According to r2SCAN+rVV10, tetrakis(dimethylamido)hafnium adsorbed on a full inhibitor layer of (dimethylamino)trimethylsilane (bound by SiMe3(NMe2) → SiMe3(NMe2)*; 0.9 per nm²) on amorphous Al₂O₃ surface with 7.2 F atoms per nm² (in-plane cell area 1.11 nm²) (remark: not checked against measurements; crowded by its periodic images; includes a rearrangement of the surface; one patch of a glass that a learned potential made; the slab has a lower form) has an energy of molecular adsorption, with negative values meaning bound of -1.16 eV.
At the transition-state theory on optB88-vdW//r2SCAN+rVV10 level, the reaction Mo(NtBu)2(NMe2)* + H2 → MoH(NtBu)2* + HNMe2 on β-Si3N4(0001) with 6.0 OH and 6.0 NH per nm², carrying the product of O-H* + Mo(NtBu)2(NMe2)2 → O-Mo(NtBu)2(NMe2)* + HNMe2 (1.50 nm² slab cell, gas phase at 10 Pa) (remark: not checked against measurements; the adsorbed and transition states count from slightly different forms of the surface; the precursor's own reaction is doubtful; the reference surface relaxed to a lower form; the slab has a lower form) shows an activation energy of the reaction from the adsorbed state, from the local Arrhenius slope at 250 °C of 1.53 eV and a log k (base 10, k in s⁻¹) for the surface reaction from the adsorbed state at 250 °C of -4.3.